Calculated properties

1. a-Se-Te-Si (22 at.% Te and 6 at.% Si, balance Se): r²SCAN with HSE06's shift (remark: a learned potential made the glass) refractive index at 1550 nm 3.017
2. amorphous Sb22Ge15Te50Se13: r²SCAN with HSE06's shift (remark: a learned potential made the glass) refractive index at 1550 nm 4.439